Calculated properties

Formula  Case  Functional  Remark  Result
C-substituted cubic BN (F-43m) ([C] = 5.3×10²¹ cm⁻³, 6.25% of N sites)  periodic dopants in the neutral charge state, lattice vectors of the r2SCAN-relaxed undoped host, spin-orbit effects omitted  TASK on r2SCAN geometries  not checked against measurements  shift with doping of the lowest-lying state of the split conduction band minimum (CBM) 0.143 eV; CB-edge spectral weight in the lowest split level 67 %; shift of the second-lowest split CBM level upon doping 0.380 eV; CB-edge spectral weight in the 2nd-lowest split level 33 %
heavily C-doped GaAlAs2 (P-4m2) with 3.12% substitution on the As sublattice (6.8×10²⁰ cm⁻³)  ordered alloy, neutral dopants in a periodic supercell, undoped r2SCAN lattice parameters, without SOC  TASK on r2SCAN geometries  not checked against measurements  shift with doping of the lowest-lying state of the split conduction band minimum (CBM) -0.105 eV; CB-edge spectral weight in the lowest split level 36 %; shift of the second-lowest split CBM level upon doping 0.055 eV; CB-edge spectral weight in the 2nd-lowest split level 49 %; energy shift upon doping of the third-lowest level of the split conduction band minimum 0.174 eV; spectral weight of the third-lowest component of the split conduction band edge 13 %
InGaZnO4 in the R3m structure with 11.1% Te occupancy of the Ga positions (dopant density 1.4×10²¹ cm⁻³)  Ga/Zn layer-ordered crystal, periodic neutral dopants on C_s sites, pristine r2SCAN cell, no SOC  r²SCAN  not checked against measurements; another form is close in energy, and other methods may prefer it; the conduction band edge is ill-defined  doping-induced shift of the lowest sublevel of the split E_c (minority spin, ↓) -1.513 eV; spectral weight of the lowest component of the split conduction band minimum in the minority-spin channel 31 %; energy shift on doping of the second-lowest component of the split conduction band minimum in the minority-spin channel 0.502 eV; minority-spin spectral weight carried by the second-lowest level arising from the splitting of the conduction band minimum (CBM) 64 %